* freestanding (111)-oriented HfO₂ thin film 8 cation layers thick, cut from the ferroelectric orthorhombic Pca2_1 phase, polar axis along c, clean surfaces: r²SCAN+rVV10 (remark: not checked against measurements) ⟨dM–O⟩ for μ_2-O at the positive polar surface 2.04 angstrom, average net atomic charge (Bader) of oxygen with 2 cation neighbors at the polarization's positive face -1.31 e, ⟨dM–O⟩ for μ_3-O at the positive polar surface 2.14 angstrom, average net atomic charge (Bader) of oxygen with 3 cation neighbors at the polarization's positive face -1.34 e, ⟨dM–O⟩ for μ_4-O at the positive polar surface 2.17 angstrom, average net atomic charge (Bader) of oxygen with 4 cation neighbors at the polarization's positive face -1.34 e
* substrate-free ZrO₂ film 7 cation layers thick, cut parallel to the (100) plane of the monoclinic P21/c crystal, clean surface: r²SCAN+rVV10 (remark: not checked against measurements) average metal–oxygen bond distance for O bonded to 2 cations on the side with the lower vacuum level 2.05 angstrom, average net charge from Bader partitioning for oxygen bonded to 2 cations at the surface with the lower vacuum energy level -1.27 e, average metal–oxygen bond distance for O bonded to 3 cations on the side with the lower vacuum level 2.09 angstrom, average net charge from Bader partitioning for oxygen bonded to 3 cations at the surface with the lower vacuum energy level -1.31 e